DFT results

According to r²SCAN+rVV10, a sheet of PdGeS3 (space group Cmc21) (2 layers) has a cleavage energy of 0.27 J/m2.

At the r²SCAN+rVV10 level, a 2D slab of monoclinic WMoSTe3 (space group P21/m, monoclinic) (2 layers) shows a cleavage energy of 0.38 J/m2.

At the r²SCAN+D3(BJ) level, a sheet of MnCoO4 (space group C2/m) (1 layer) shows a cleavage energy of 0.30 J/m2.

According to rVV10, a 2D slab of monoclinic Mo2SeTe3 (space group Cm, monoclinic) (2 layers) has a cleavage energy of 0.48 J/m2.